DFT results

1. InGaZnO4 in #10, W_In defect, Ga and Zn ordered in rows, charge +3, on the In site with 6 O at 2.15 to 2.21 Å, atom: O with 1 W at 1.87 Å, 1 Zn at 2.15 Å and 2 In at 2.30 to 2.48 Å, 1.9 Å from the defect: r2SCAN ΔSCF (remark: such values missed their lab check) O 1s binding energy shift with respect to the corresponding site in the pristine bulk 1.59 eV, ΔE_B(O 1s) relative to the perfect-crystal O site average 1.36 eV, O 1s BE shift due to initial-state effects, relative to the same lattice site in the pristine bulk 1.82 eV, final-state contribution to the O 1s core-level shift relative to the same site in the perfect crystal -0.23 eV